amorphous InGaZnO4, Ga atom (bonded to 4 O; 2.88 Å from the defect) at interstitial H (charge -1; as a hydroxyl; nearest metals Ga at 2.4 Å, Ga at 2.5 Å, Ga at 2.7 Å, In at 2.8 Å and Ga at 2.9 Å)
functional: r²SCAN
remark: such values missed their lab check; a learned potential made the glass; it may ionize in a larger cell; metals trap two of the electrons, and in HSE06 such forms are almost never as stable as charge +1; the sign means little, as η is near 1
quadrupole coupling C_Q of ⁷¹Ga: 18.5 MHz
field-gradient asymmetry η: 0.90